Simulation summary

[r²SCAN on r²SCAN+rVV10 geometries] adsorbate-free (111) surface of CoSi2 with Si/Co/Si as its top three atomic layers, surface Co atom (bonded to 5 Si, and to O of the adsorbate; 0.5 Å below the adsorbate-free surface's top heavy atom) beside reacted O3 (split into 2 × O (on Si) and O (on Co and Si)), coverage 0.91 per nm² (remark: other products may be lower): ground-state Bader charge of Co = -0.56 e, net Bader charge of the core-ionized cobalt atom, core-hole charge included = -0.37 e
[r2SCAN] an extra Co atom in porous organosilicate glass (SiCOH) with two methyl groups to three Si, charge 0, mean over cells (remark: the glass is a bond-switching model; charge or spin leaves the guest in some cells; a saddle is unconfirmed; an electronic state is unsure): Bader charge of Co at the transition state of migration = 0.50 e, total magnetization at the diffusion saddle point = 1.7 μ_B, d_NN(Co) at the migration transition state = 1.54 angstrom, strain energy of the amorphous host at the migration saddle point = 4.89 eV
[r2SCAN] Ir (iridium) (space group No. 225), Co replacing Ir at the peak of the γ-surface path for a 1/6[11-2] displacement on (111): cobalt Bader net charge at the nearest site to the fault plane = 0.59 e, nearest-neighbour distance of Co at the site closest to the fault plane = 2.67 angstrom, Bader charge of Co far from the fault = 0.62 e, d_NN(Co) far from the fault = 2.699 angstrom, ΔV_rel at a site remote from the fault plane = -2.4 Å3
[r2SCAN] HfN (hafnium nitride) (space group No. 225), vacancy-assisted cobalt migration, on Hf's site, paired with a vacancy of Hf: net Bader charge of the Co atom in the transition state = 0.65 e, Co magnetic moment at the saddle point = 1.78 μ_B, relaxation volume at the saddle point = 0.8 Å3, shortest Co–N separation in the transition-state geometry = 2.05 angstrom
[r²SCAN on r²SCAN+rVV10 geometries] bare Co(0001), surface Co atom (bonded to 9 Co, and to N of the adsorbate; level with the adsorbate-free surface's top heavy atom; one of 2 alike) beside reacted NF3 (split into N (on Co) and 3 × F (on Co)), coverage 1.19 per nm² (remark: other products may be lower): ground-state Bader charge of Co = 0.18 e, net Bader charge of the core-ionized cobalt atom, core-hole charge included = 0.06 e, local spin moment m_s(Co) in the ground state = 1.55 μ_B, local spin moment of Co in the presence of the core hole = 0.28 μ_B